Q: What does HSE06 give for a Tc atom occupying a Ga lattice site in β-Ga<sub>2</sub>O<sub>3</sub> (charge +1, spin 3/2, on the Ga site with 6 O at a mean 2.00 Å, about Cs symmetry, nucleus: Ga with 6 O at 1.92 to 2.13 Å, 3.1 Å from the atom with the most spin, mean of 2 alike) (remark: the isotropic part lacks core polarization)?
A: The principal value of A(⁶⁹Ga) closest to zero is 33.5 MHz, the intermediate-magnitude principal value of the ⁶⁹Ga hyperfine tensor is 33.6 MHz and the ⁶⁹Ga A-tensor eigenvalue of largest magnitude is 37.4 MHz.

Task: estimate the HSE06 result for a Be atom occupying a Ga lattice site adjacent to the F interstitial in wurtzite GaN (charge -1, spin 1/2, about Cs symmetry, nucleus: Ga with 4 N at 1.92 to 1.96 Å, 1.92 Å from the atom with the most spin, mean of 2 alike) (remark: the isotropic part lacks core polarization).
Answer: principal value of A(⁶⁹Ga) closest to zero -49.0 MHz, intermediate-magnitude principal value of the ⁶⁹Ga hyperfine tensor -51.4 MHz and ⁶⁹Ga A-tensor eigenvalue of largest magnitude -52.5 MHz